DFT results

Compound; Symmetry; Case; Theory; Remark; Result
CH2NH/MoSi2(10-11) (hexagonal phase, Si termination); -; -; detailed balance with unit sticking on r²SCAN+rVV10//rev-vdW-DF2; the same calculation in rev-vdW-DF2 missed its lab check on binding energies; "log10 of the desorption rate constant in s⁻¹ (200 °C) -6.2; log10 of the desorption rate constant in s⁻¹ (300 °C) -2.0; log10 of the desorption rate constant in s⁻¹ (400 °C) 0.9"
bare (100) face of TiN; -; tetraisopropoxohafnium adsorbed, 1.78 nm² cell; optB88-vdW//r²SCAN+rVV10; not checked against measurements; molecular adsorption energy (negative if bound) -3.85 eV
gas-phase reaction NbCl4(NHMe) → NbCl4 + NHMe; -; -; r²SCAN-D4//PBE0-D3(BJ); not checked against measurements; bond dissociation enthalpy at 298 K 255.3 kJ/mol
gas-phase reaction Nb((CH3)3CN)(N(CH3)2)3 → NbH((CH3)3CN)(N(CH3)2)2 + CH3NCH2; -; -; transition-state theory on PBE0-D3(BJ) with Lindemann falloff; "the same calculation in ωB97M-V missed its lab check on main-group rates; the saddle lies below the separated products"; log10 of the rate constant in s⁻¹ (300 °C, in 100 Pa of N2) -4.4
amorphous In-Ga oxide (In:Ga = 1:5); -; O atom (bonded to 1 In and 2 Ga at 1.84 to 2.39 Å), defect-free, quenched sample 2; LAK on r²SCAN geometries; "such values missed their lab check; a learned potential made the glass"; quadrupole coupling C_Q of ¹⁷O 5.38 MHz
YAG (Y3Al5O12); Ia-3d; Si on Al's site, on the 24d site with 4 O neighbours at a mean 1.77 Å, with the pure elements as reservoirs; rev-vdW-DF2 with HSE06 band edges; not checked against measurements; "formation energy with Fermi level in mid gap 0.01 eV; most stable charge with Fermi level in mid gap 1 e"
hydrogen-terminated silicon (110) with one hydrogen atom on every surface atom; -; band of the symmetric C-H stretch of CH3 bonded to Si (3 modes per cell) at the reacting site after the step Si-H* + SiMe3(NMe2) → Si-SiMe3* + HNMe2, 1.3 nm² cell; GGA-PBEsol; the product may have lower forms; mean length of the stretching bonds 1.104 Å
alpha-quartz silicon dioxide; P3221; (Mg_Si–Ge_Si) defect complex, charge -2; r²SCAN; -; "Bader charge of O (one atom 0.9 Å from the defect's centre) -1.31 e; Bader charge of O (one atom 2.4 Å from the defect's centre, the lower in value of 2 sorts there) -1.60 e; Bader charge of O (one atom 2.4 Å from the defect's centre, the higher in value of 2 sorts there) -1.48 e; Bader charge of O (one atom 2.8 Å from the defect's centre, the lower in value of 2 sorts there) -1.60 e; Bader charge of O (one atom 2.8 Å from the defect's centre, the higher in value of 2 sorts there) -1.48 e; Bader charge of O (one atom 3.1 Å from the defect's centre, the lower in value of 2 sorts there) -1.59 e"
a-In-Ga-Zn-O (In:Ga:Zn = 3:1:2) containing an O_i defect; -; at a site where it rests at charge 0 as a peroxide ion, with O bonded to Ga at 1.86 Å, In at 2.27 Å, and O bonded to Zn at 2.02 Å, In at 2.32 Å; HISS; "a learned potential made the glass; not checked against measurements, and a related check on crystals missed; a single hole may be bound too weakly; one site in one model"; "transition level below conduction band (0/-1) 0.35 eV; transition level below conduction band (-1/-2) 1.36 eV; transition level above valence band (0/-1) 2.87 eV; transition level above valence band (-1/-2) 1.86 eV"
fluorinated anatase TiO2(101), with 10.3 F per nm²; -; reaction Ti(CH3)2* + F* + CH4(g) → Ti(CH3)3* + HF(g) at a top Ti atom (originally bonded to 4 O and 2 F), 1.16 nm² cell; RPBE//r²SCAN+rVV10; "not checked against measurements; a state may be metastable"; reaction energy of the ligand's uptake 3.78 eV
the reactant complex of the gas-phase ligand exchange MoO2F2 + Zn(C2H5)2 → MoO2(C2H5)F + Zn(C2H5)F; -; singlet; ωB97X-D3(BJ); -; "entropy at 298 K and 1 bar relative to the separated reactants -165.5 J/(mol K); total Hirshfeld charge on the first reactant's atoms 0.01 e"
clean ruthenium (0001) surface; -; "reaction Ru(tmm)(CO)3 → C7H5O3Ru* + H* (by C-H scission; Ru(tmm)(CO)3 = tricarbonyl(trimethylenemethane)ruthenium) at a full inhibitor layer of methanesulfonic acid (bound by MeSO3H → CH3SO3* + ½ H2; 5.7 per nm²), 1.57 nm² cell, gas at 10 Pa"; transition-state theory on rev-vdW-DF2//r²SCAN+rVV10; "not checked against measurements; a higher saddle may lie on the way; an inhibitor lifts off the surface, over an unknown barrier; includes a rearrangement of the surface; the inhibitors move aside, over an unknown barrier; with estimated vibrations"; log10 of the rate constant of the reaction from the adsorbed state in s⁻¹ (250 °C) -11.8
monoclinic HfO2; P21/c; Al on Hf's site next to interstitial H, charge +1, spin 1/2, about C1 symmetry, nucleus: O with 3 Hf at 2.05 to 2.15 Å, 2.61 Å from the atom with the most spin; HSE; a lower, rearranged state exists; "isotropic ¹⁷O hyperfine coupling a -12.7 MHz; axial ¹⁷O hyperfine coupling b (A∥ = a + 2b) -14.0 MHz; net spin on the atom (in its Voronoi cell) 0.081 electrons; net s spin on the atom (in its PAW sphere) 0.002 electrons; net p spin on the atom (in its PAW sphere) 0.072 electrons"
gaseous MoOF4; -; 10 Pa in 100 Pa of N2; unimolecular rate theory on ωB97M(2)//PBE0-D3(BJ); the same calculation in ωB97M-V missed its lab check on main-group rates; "log10 of an upper bound on the total one-step unimolecular decomposition rate in s⁻¹ (100 °C) -41.3; log10 of an upper bound on the total one-step unimolecular decomposition rate in s⁻¹ (200 °C) -28.7; log10 of an upper bound on the total one-step unimolecular decomposition rate in s⁻¹ (300 °C) -20.7; log10 of an upper bound on the total one-step unimolecular decomposition rate in s⁻¹ (400 °C) -15.2"
gaseous In(PH3); -; name: (phosphine)indium; B2GP-PLYP-D3(BJ)//ωB97X-D3(BJ); not checked against measurements; "vertical ionization energy 5.22 eV; adiabatic ionization energy 5.12 eV; vertical electron affinity 0.20 eV; adiabatic electron affinity 0.28 eV; anion vertical detachment energy 0.29 eV"
HCHO on Ir(111) precovered with 0.25 ML O in fcc sites, (2×2) cell; -; coverage 0.98 per nm², intact; vdW-DF2; at best metastable, as a reacted form is lower in r2SCAN+rVV10; shortest bond from adsorbate C to surface Ir 2.16 Å
Si(CH3)2* dissociation into SiCH3* and CH3* on Co(0001); -; -; RPBE//rev-vdW-DF2; not checked against measurements; reaction energy (each species adsorbed separately) 0.08 eV
a-Al2O3 (7.2 OH/nm²); -; "reaction [C6H5N]H* + AlMe2(OiPr) → [C6H5N]AlMe(OiPr)* + CH4 (AlMe2(OiPr) = isopropoxodimethylaluminium) at a full inhibitor layer of aniline (bound by aniline + OH* → C6H6N* + H2O; 4.5 per nm²), less one molecule per cell,, 1.11 nm² cell, gas at 10 Pa"; transition-state theory on HSE06-D3(BJ)//r²SCAN+rVV10; "not checked against measurements; one patch of a glass that a learned potential made; the slab has a lower form; with estimated vibrations"; "log10 of the net rate per site in s⁻¹, ignoring competing reactions (150 °C) -6.2; log10 of the net rate per site in s⁻¹, ignoring competing reactions (250 °C) -6.2; log10 of the net rate per site in s⁻¹, ignoring competing reactions (350 °C) -6.1"
3C-gallium(III) phosphide; -; As_Ga, with the pure elements as reservoirs; r²SCAN with HSE06 band edges; not checked against measurements; "formation energy with Fermi level in mid gap 2.89 eV; most stable charge with Fermi level in mid gap 0.00 e"
one CO molecule on free-standing monolayer h-BN with a six-atom hole (one ring) whose 6 rim atoms each carry one H; -; in its physisorption well on the way in; r²SCAN+rVV10; -; "distance of its centre of mass from the sheet's mid-plane 2.52 Å; lateral distance of its centre of mass from the defect's centre 0.54 Å; angle between the line from the molecule's O to its C and the normal that points away from the sheet 67 degrees; Bader charge of the molecule -0.01 e; shortest distance from the molecule's C to the sheet's B 3.44 Å; shortest distance from the molecule's O to the sheet's H 2.95 Å"
monoclinic ordered In0.125Al0.875N; Cm; Co_In, an ordered alloy; r²SCAN; -; "Bader charge of the Co atom (defect charge +2) 1.31 e; Bader charge of the Co atom (defect charge 0) 1.33 e; Bader charge of the Co atom (defect charge -1) 1.07 e"
RhGe; Pnma; r2SCAN structure, axes b < a < c; HSE06 + Boltzmann transport with a constant relaxation time; "the same calculation in r2SCAN missed its lab check on Hall coefficients for a constant mean free path; a component's sign depends on the scattering that is assumed; so anisotropic that a polycrystal's value can lie far from the mean"; "ordinary weak-field Hall coefficient at 295 K (negative if electron-like) (field along a) 2.97 ×10⁻¹⁰ m³/C; ordinary weak-field Hall coefficient at 295 K (negative if electron-like) (field along b) -1.20 ×10⁻¹⁰ m³/C; ordinary weak-field Hall coefficient at 295 K (negative if electron-like) (field along c) 3.28 ×10⁻¹⁰ m³/C; ordinary weak-field Hall coefficient at 295 K (negative if electron-like) (averaged over directions) 1.68 ×10⁻¹⁰ m³/C"
amorphous indium zinc oxide with an atomic In:Zn ratio of 2:1; -; "O atom (bonded to 4 In; 2.68 Å from the defect) at an O vacancy holding one H (charge +1; as H on metal; the missing O was bonded to 3 In; nearest metals In at 2.0 Å, In at 2.1 Å, In at 2.8 Å, In at 3.3 Å and In at 3.7 Å)"; HSE06 on r²SCAN geometries; "such values missed their lab check; a learned potential made the glass"; quadrupole coupling C_Q of ¹⁷O 1.92 MHz
polar orthorhombic (Pca2_1) Hf0.5Zr0.5O2, Y on 3.12% of cation sites, Sc on 3.12% of cation sites, compensating O vacancies on 1.56% of O sites; -; stress-free, one quasi-random Hf15Zr15YScO63 cell, uniform polarization reversal through the tetragonal structure; r²SCAN; "the same calculation in r2SCAN+rVV10 missed its lab check; real films switch at far lower fields"; "intrinsic coercive field from the path's steepest slope (forward) 11.4 MV/cm; intrinsic coercive field from the path's steepest slope (backward) 10.2 MV/cm"
wurtzite Al0.67Sc0.33N with Ga on 8.33% of the cation sites; -; (0001) film at 0% biaxial strain, one quasi-random Al28Sc16Ga4N48 cell; HSE06 on r²SCAN+rVV10 geometries; this method missed its lab check; calculated band gap (counting any defect levels) 4.6 eV
reaction cyclo[CH(SiCl3)CHCHCHCH]* → (Cp)* + SiCl3* on Ni/Si-terminated NiSi(010) (axes b < a < c); -; -; RPBE//rev-vdW-DF2; -; "activation barrier from the adsorbed reactant 2.00 eV; energy of the transition state relative to the gas-phase reactant 1.22 eV"
perovskite-phase KTaO3; -; (001) film at +2% biaxial strain, space group Amm2, pseudocubic axes a ≤ b; r²SCAN+rVV10; "this method missed its lab check; the cell is polar, so this may be a frozen ferroelectric's response; r2SCAN+rVV10 missed a lab check of how strain shifts anatase's soft mode; the soft mode is very sensitive to the pseudopotentials"; "soft-mode frequency along a 193 cm-1; soft-mode frequency along b 193 cm-1; soft-mode frequency along c 166 cm-1; soft-mode share of the ionic permittivity along a 0.45; soft-mode share of the ionic permittivity along b 0.46; soft-mode share of the ionic permittivity along c 0.27"
erbium-doped AlN, rocksalt phase, doping level 41.7% of cation sites; -; stress-free, one quasi-random Al28Er20N48 cell; GGA-PBEsol; not checked against measurements; lattice constant a 4.482 Å
amorphous TiSi2O6 network; -; one H2 molecule, at one cell's bottleneck, in a ring of 2 Ti, 4 Si and 6 O atoms, centred 1.94 Å from the nearest atom of the undisturbed glass, closest contact H to O 2.26 Å, at the transition state; r²SCAN+rVV10; a learned potential made the glass; "Bader charge of the molecule 0.00 e; bond length in the molecule 0.740 Å; largest displacement of an atom of the glass 0.52 Å; strain energy of the glass 0.17 eV"
adsorbed O atom on the Pd(111) surface; -; 1.7 O atoms/nm², most stable site; rev-vdW-DF2; -; "largest displacement of a host atom 0.07 Å; strain energy of the host lattice 0.10 eV"
amorphous In-Ga-Zn oxide (In:Ga:Zn = 2:1:1); -; O atom (bonded to 2 In and 2 Zn at 1.90 to 2.21 Å), defect-free, quenched sample 5; LAK on r²SCAN geometries; "such values missed their lab check; a learned potential made the glass"; quadrupole coupling C_Q of ¹⁷O -1.01 MHz
the first transition state in the aqueous oxidation of the Si-Si bond of SiH2(OH)-SiH2F (a cluster model of silicon) by HO2⁻; -; "3 further explicit waters, etchant at 1 mol/L, multistep oxidation; at this point: Si-O forms and 2 H transfers"; ωB97M-V/SMD//B3LYP-D4; -; "Si-Si Wiberg bond order (bond to the leaving group) 0.92; intrinsic atomic orbital charge on the central Si 0.78 e; intrinsic atomic orbital charge on the leaving Si 0.84 e"